First-principles data

| Formula | Case | Functional | Remark | Result |
|---|---|---|---|---|
| hydrogen-terminated Si(001)-2×1 surface, in-plane strain +1.5% (positive = tensile) | reaction H* + H* → H2(g) (recombinative desorption) at neighbouring atoms of two dimers in one row (Si-H and Si-H), surface cell area 2.44 nm² | transition-state theory on HSE06-D3(BJ)//r2SCAN+rVV10 | r2SCAN+rVV10 missed its lab check on barriers | log10 k (k in s⁻¹) at 400 °C -3.1; log10 k (k in s⁻¹) at 600 °C 0.9; log10 k (k in s⁻¹) at 800 °C 3.3; log10 k (k in s⁻¹) at 1000 °C 5.0 |
| α-cristobalite SiO2(101) with 4.9 single silanols per nm² | reaction Hf-O-H* + AlMe3 → Hf-O-AlMe2* + CH4 (next cycle's ligand exchange; following O-H* + HfCl4 → O-HfCl3* + HCl and then O-HfCl3* + H2O → O-HfCl2(OH)* + HCl and then O-HfCl2(OH)* + H2O → O-HfCl(OH)2* + HCl and then O-HfCl(OH)2* + H2O → O-Hf(OH)3* + HCl; the grafted Hf is bonded to one O and one OH of the surface), 1.63 nm² cell | transition-state theory on r2SCAN+rVV10 | this method missed its lab check on barriers | log10 of the rate constant in s⁻¹ from the adsorbed state at 100 °C 4.8; log10 of the rate constant in s⁻¹ from the adsorbed state at 200 °C 6.5; log10 of the rate constant in s⁻¹ from the adsorbed state at 300 °C 7.6; log10 of the rate constant in s⁻¹ from the adsorbed state at 400 °C 8.4 |
| Ge(001)-(2×1), bare except at the reaction site | reaction SiH2Cl* → SiHCl* + H* (decomposition of an adsorbed fragment; the group's H moves to a surface Ge atom that is bonded to its site, and its Si atom bonds to a surface Ge atom that is bonded to its site) at neighbouring atoms of two dimers in one row (Ge-SiH2Cl and Ge-Cl), surface cell area 2.56 nm² | transition-state theory on rev-vdW-DF2//r2SCAN+rVV10 | r2SCAN+rVV10 missed its lab check on barriers; a state with two lone dangling bonds may have a lower, spin-polarized form | log10 kIS→TS (k in s⁻¹, IS = start of the path) at 300 °C 6.4; log10 kIS→TS (k in s⁻¹, IS = start of the path) at 400 °C 7.3; log10 kIS→TS (k in s⁻¹, IS = start of the path) at 500 °C 8.0 |
| clean silicon (001) surface with a 2×1 reconstruction | reaction SiH3CH3(g) → SiH2CH3* + H* (dissociative adsorption; SiH2CH3 goes to the Ge atom and H to the Si atom) at the two atoms of one dimer (bare Si and bare Ge), surface cell area 2.36 nm² | transition-state theory on rev-vdW-DF2//r2SCAN+rVV10 | r2SCAN+rVV10 missed its lab check on barriers | log10 of the rate constant in s⁻¹ from the adsorbed state at 800 °C 10.1; log10 of the rate constant in s⁻¹ from the adsorbed state at 1000 °C 10.5 |